{"formula": "CH2CCHC(CH2)OH on Mo(111)", "xc": "detailed balance with unit sticking on r2SCAN+rVV10//rev-vdW-DF2", "remark": "the same calculation in rev-vdW-DF2 missed its lab check on binding energies", "log10 of the rate constant for desorption in s⁻¹ at 200 °C": -27.6, "log10 of the rate constant for desorption in s⁻¹ at 300 °C": -19.3, "log10 of the rate constant for desorption in s⁻¹ at 400 °C": -13.5}
{"formula": "CH3CCH(ads) on the mixed Sc–Si termination of ScSi(010) (unit cell edges c < a < b)", "xc": "detailed balance with unit sticking on RPBE//rev-vdW-DF2", "remark": "the same calculation in rev-vdW-DF2 missed its lab check on binding energies", "log10 of the rate constant for desorption in s⁻¹ at 200 °C": 7.9, "log10 of the rate constant for desorption in s⁻¹ at 300 °C": 9.5, "log10 of the rate constant for desorption in s⁻¹ at 400 °C": 10.7}
{"formula": "CH3NH2(ads) on IrAl(110) with Al/Ir termination", "xc": "detailed balance with unit sticking on rev-vdW-DF2", "remark": "this method missed its lab check on binding energies", "log10 of the rate constant for desorption in s⁻¹ at 200 °C": 5.8, "log10 of the rate constant for desorption in s⁻¹ at 300 °C": 7.7, "log10 of the rate constant for desorption in s⁻¹ at 400 °C": 9.0}
{"formula": "Si2H6–MoSi2(110) adsorption system (tetragonal substrate, molybdenum/silicon surface termination)", "xc": "detailed balance with unit sticking on rev-vdW-DF2", "remark": "this method missed its lab check on binding energies; an adsorbate has partly split", "log10 of the rate constant for desorption in s⁻¹ at 200 °C": -5.5, "log10 of the rate constant for desorption in s⁻¹ at 300 °C": -1.5, "log10 of the rate constant for desorption in s⁻¹ at 400 °C": 1.2}
{"formula": "CH3F(ads) on PtSi(011) (b < a < c setting) with outermost Si layer", "xc": "detailed balance with unit sticking on rev-vdW-DF2", "remark": "this method missed its lab check on binding energies", "log10 of the rate constant for desorption in s⁻¹ at 200 °C": 12.1, "log10 of the rate constant for desorption in s⁻¹ at 300 °C": 12.3, "log10 of the rate constant for desorption in s⁻¹ at 400 °C": 12.4}
{"formula": "CH3F on Si-terminated NbSi2(10-12)", "xc": "detailed balance with unit sticking on r2SCAN+rVV10//rev-vdW-DF2", "remark": "the same calculation in rev-vdW-DF2 missed its lab check on binding energies", "log10 of the rate constant for desorption in s⁻¹ at 200 °C": 12.2, "log10 of the rate constant for desorption in s⁻¹ at 300 °C": 12.5, "log10 of the rate constant for desorption in s⁻¹ at 400 °C": 12.7}
{"formula": "SiHF3* on Si-terminated t-WSi2(112)", "xc": "detailed balance with unit sticking on rev-vdW-DF2", "remark": "this method missed its lab check on binding energies", "log10 of the rate constant for desorption in s⁻¹ at 200 °C": 13.2, "log10 of the rate constant for desorption in s⁻¹ at 300 °C": 13.4, "log10 of the rate constant for desorption in s⁻¹ at 400 °C": 13.5}
{"formula": "AlCl2I(ads) on RhAl(110) with Al/Rh termination", "xc": "detailed balance with unit sticking on RPBE//rev-vdW-DF2", "remark": "the same calculation in rev-vdW-DF2 missed its lab check on binding energies; a pose with a barely broken bond is lower; some starts fell apart, so it may be short-lived", "log10 of the rate constant for desorption in s⁻¹ at 200 °C": 4.2, "log10 of the rate constant for desorption in s⁻¹ at 300 °C": 6.3, "log10 of the rate constant for desorption in s⁻¹ at 400 °C": 7.8}